{"compound": "Na5Hf3Ti4Te14", "space_group": "R-3m, No. 166", "method": "r²SCAN", "volumetric mass density [g cm⁻³]": 5.92, "energy above the convex hull of competing phases [meV atom⁻¹]": 26, "cohesive energy per atom [eV/atom]": 3.87, "density of states at the Fermi energy [per eV per atom]": 0.23}
{"compound": "Hf2IrCu(111) surface", "space_group": "Fm-3m, No. 225", "method": "r²SCAN", "surface energy σ [J/m2]": 1.87}
{"compound": "CBi", "space_group": "P-3, No. 147", "method": "r²SCAN+rVV10", "volumetric mass density [g cm⁻³]": 8.28, "energy above the convex hull of competing phases [meV atom⁻¹]": 26, "cohesive energy per atom [eV/atom]": 5.10, "density of states at the Fermi energy [per eV per atom]": 0.12}
{"compound": "In2SiTe5", "space_group": "Imm2", "method": "r²SCAN+rVV10", "E_form [eV/atom]": -0.26}